Computed values

[DFT-r2SCAN] ZnFeZr₂ (space group P4/mmm, #123): longitudinal acoustic velocity (polycrystalline average) = 4.677 km/s, transverse wave speed c_T in a polycrystalline solid = 2.267 km/s, Θ_D (elastic) = 291.6 K
[PET-OMAD-S (machine-learned potential)] ZnAu₄La (space group F4̄3m, #216): longitudinal acoustic velocity (polycrystalline average) = 3.099 km/s, transverse wave speed c_T in a polycrystalline solid = 1.110 km/s, Θ_D (elastic) = 138.7 K
[DFT-PBEsol] Ni₃Ti₂ (space group C2/m, #12): longitudinal acoustic velocity (polycrystalline average) = 5.918 km/s, transverse wave speed c_T in a polycrystalline solid = 2.770 km/s, Θ_D (elastic) = 401.8 K
[DFT-PBEsol] In₂ZnTi₂Zr (space group I4/mmm, #139): longitudinal acoustic velocity (polycrystalline average) = 4.990 km/s, transverse wave speed c_T in a polycrystalline solid = 2.714 km/s, Θ_D (elastic) = 342.7 K
[DFT-r2SCAN] Ge₅Si (space group P2₁, #4): longitudinal acoustic velocity (polycrystalline average) = 5.203 km/s, transverse wave speed c_T in a polycrystalline solid = 3.294 km/s, Θ_D (elastic) = 394.8 K
[PET-OMat-S (machine-learned potential)] PtErP (space group F4̄3m, #216): longitudinal acoustic velocity (polycrystalline average) = 3.741 km/s, transverse wave speed c_T in a polycrystalline solid = 1.548 km/s, Θ_D (elastic) = 190.4 K
[DFT-PBEsol] Ta6NiPt3 (space group Amm2) (remark: doubtful: it relaxed to a cell whose proportions differ from the given one's by over 8%): longitudinal acoustic velocity (polycrystalline average) = 4.341 km/s, transverse wave speed c_T in a polycrystalline solid = 2.036 km/s, Θ_D (elastic) = 269.4 K
[GFN1-xTB (tight binding)] SnPt₇ (space group Fm3̄m, #225): longitudinal acoustic velocity (polycrystalline average) = 3.473 km/s, transverse wave speed c_T in a polycrystalline solid = 0.847 km/s, Θ_D (elastic) = 112.8 K
[DFT-r2SCAN] AlGa₃BP₅ (space group Imm2, #44): longitudinal acoustic velocity (polycrystalline average) = 7.112 km/s, transverse wave speed c_T in a polycrystalline solid = 4.183 km/s, Θ_D (elastic) = 522.3 K
[DFT-r2SCAN] InYSi₂O₇ (space group C2, #5): longitudinal acoustic velocity (polycrystalline average) = 7.274 km/s, transverse wave speed c_T in a polycrystalline solid = 3.755 km/s, Θ_D (elastic) = 539.6 K
[DFT-PBEsol] Rh₄TiScGe₄ (space group Cmmm, #65): longitudinal acoustic velocity (polycrystalline average) = 5.295 km/s, transverse wave speed c_T in a polycrystalline solid = 2.474 km/s, Θ_D (elastic) = 329.1 K
[HISS] Au₂RbCs₃HCl (space group Pm, #6): longitudinal acoustic velocity (polycrystalline average) = 1.947 km/s, transverse wave speed c_T in a polycrystalline solid = 1.072 km/s, Θ_D (elastic) = 101.7 K
[SevenNet-0 (machine-learned potential)] MgZrPtAg (space group F-43m): longitudinal acoustic velocity (polycrystalline average) = 3.979 km/s, transverse wave speed c_T in a polycrystalline solid = 1.499 km/s, Θ_D (elastic) = 192.1 K
[DFT-HSE06] Co3AgC (space group Pm-3m) (remark: doubtful): longitudinal acoustic velocity (polycrystalline average) = 5.851 km/s, transverse wave speed c_T in a polycrystalline solid = 3.258 km/s, Θ_D (elastic) = 474.9 K
[PET-OMat-S (machine-learned potential)] V₇Ge (space group Pm3̄, #200): longitudinal acoustic velocity (polycrystalline average) = 6.499 km/s, transverse wave speed c_T in a polycrystalline solid = 3.365 km/s, Θ_D (elastic) = 470.9 K
[PET-OMat-S (machine-learned potential)] InY₃N (space group Pm3̄m, #221): longitudinal acoustic velocity (polycrystalline average) = 5.439 km/s, transverse wave speed c_T in a polycrystalline solid = 3.352 km/s, Θ_D (elastic) = 390.7 K